formula & symmetry & case & method & remark & result \\
\hline
α-quartz SiO2 & P3221 & P on Si's site, net spin 1 μB at charge 0 and 0 μB at charge -1, in a metastable form at charge -1 & r2SCAN & one charge is never the lowest (negative U); such values missed their lab check & emission FWHM at 0 K for hole capture in charge state -1 0.74 eV \\
β-Si3N4 & P63/m & Os on Si's site, net spin 2 μB at charge -4 and 1 μB at charge -5, in a metastable form at charge -5 & HISS & one charge is never the lowest (negative U); the spin is unsure; an unsure charge correction; such values missed their lab check & emission FWHM at 0 K for hole capture in charge state -5 0.54 eV \\
4H-silicon carbide & - & molybdenum replacing silicon (Mo_Si), at the k site of Si, total magnetic moment 0 μ_B for q = +2 and 1 μ_B for q = +1 & r2SCAN & such values missed their lab check & spectral width of the emission at T = 0 K (e⁻ capture, initial q = +2) 0.38 eV \\
monoclinic hafnium oxide & - & sulfur replacing oxygen (S_O), O site surrounded by 3 Hf atoms averaging 2.08 Å away, m_tot(q = +2) = 0 μB, m_tot(q = +1) = 1 μB & DD-r2SCAN & it has rearranged away from the named sites; a lower electronic state was found; one charge is never the lowest (negative U); such values missed their lab check & spectral width of the emission at T = 0 K (e⁻ capture, initial q = +2) 0.60 eV \\
hexagonal gallium nitride & - & germanium replacing nitrogen (Ge_N), spin state with total moment 3 μB for defect charge +2 and 2 μB for defect charge +1, metastable form of the defect at charge +1 & HISS & such values missed their lab check & spectral width of the emission at T = 0 K (e⁻ capture, initial q = +2) 0.40 eV; emission FWHM at 0 K for hole capture in charge state +1 0.39 eV \\
diamond cubic Si & Fd-3m & Ni on Si's site, net spin 1 μB at charge +1 and 0 μB at charge 0 & r2SCAN & the spin is unsure; such values missed their lab check & spectral width of the emission at T = 0 K (e⁻ capture, initial q = +1) 0.08 eV \\
bixbyite indium oxide & Ia3̄ & bismuth replacing indium (Bi_In), In site surrounded by 6 O atoms averaging 2.19 Å away, m_tot(q = +1) = 1 μB, m_tot(q = 0) = 0 μB & HISS & the host also self-traps holes; such values missed their lab check & emission FWHM at 0 K for hole capture in charge state 0 0.51 eV \\